DFT results

Calculations on B1 terbium monotelluride with DFT (r2SCAN) yield a density of 8.11 g/cm³, an energy above competing phases of 34 meV/atom and a states at Fermi level of 0.55 per eV per atom. With DFT (PBEsol), we obtain for Ir₃Y₂Si (P6₃/mmc) a density of 12.75 g/cm³ and a states at Fermi level of 0.57 per eV per atom. Calculations on Co₃Sc₂Si₅ (P4/mnc) with DFT (PBEsol) yield a density of 5.16 g/cm³ and a states at Fermi level of 0.37 per eV per atom. Calculations on SrS3 (P-421m) with r2SCAN+rVV10 yield a density of 3.46 g/cm³, an energy above competing phases of 12 meV/atom and a cohesive energy of 4.03 eV/atom. Calculations on LiLa2CCl2 (P-3m1) with DFT (r2SCAN) yield a density of 4.70 g/cm³, a cohesive energy of 4.80 eV/atom and a states at Fermi level of 0.254 per eV per atom. With DFT (PBE), we obtain for Rh6AgGe3Sb (P-6m2) a density of 10.02 g/cm³, an energy above competing phases of 41 meV/atom, a cohesive energy of 5.00 eV/atom and a states at Fermi level of 0.39 per eV per atom. Calculations on matlockite-type strontium bromide fluoride (P4/nmm) with vdW-DF3-opt2 yield a density of 4.81 g/cm³ and an energy above competing phases of -67 meV/atom. Calculations on ZnTlAsS₃ (Cmce) with r2SCAN+rVV10 yield a density of 5.21 g/cm³, an energy above competing phases of 16 meV/atom and a cohesive energy of 3.25 eV/atom. With DFT (r2SCAN), we obtain for Pd₆SiAs₂ (P6̄2m) a density of 10.02 g/cm³, an energy above competing phases of -13 meV/atom, a cohesive energy of 4.40 eV/atom and a states at Fermi level of 0.46 per eV per atom. With DFT (r2SCAN), we obtain for ThPtZn (Pnma) a density of 13.09 g/cm³, an energy above competing phases of 12 meV/atom, a cohesive energy of 5.33 eV/atom and a states at Fermi level of 0.52 per eV per atom. With r2SCAN+rVV10, we obtain for Re₄Li₄O₇SeF₁₆ (P1) a density of 5.18 g/cm³, an energy above competing phases of 27 meV/atom and a cohesive energy of 4.67 eV/atom. Calculations on sodium tetrathiosilicate (P4̄2₁c) with DFT (r2SCAN) yield a density of 2.08 g/cm³, an energy above competing phases of 9 meV/atom and a cohesive energy of 3.57 eV/atom. With DFT (r2SCAN), we obtain for InTiO₆As (P1̄) a density of 4.84 g/cm³, an energy above competing phases of 72 meV/atom and a cohesive energy of 5.10 eV/atom. Calculations on ZrRh (Pm-3m) with r2SCAN+rVV10 yield a density of 9.22 g/cm³, an energy above competing phases of 70 meV/atom, a cohesive energy of 6.69 eV/atom and a states at Fermi level of 0.92 per eV per atom. Calculations on aluminum orthovanadate (P1̄) with DFT (r2SCAN) yield a density of 3.33 g/cm³, an energy above competing phases of -36 meV/atom and a cohesive energy of 6.13 eV/atom. Calculations on CrB-type PdZr with DFT (r2SCAN) yield a density of 8.63 g/cm³, an energy above competing phases of -20 meV/atom, a cohesive energy of 5.58 eV/atom and a states at Fermi level of 0.51 per eV per atom.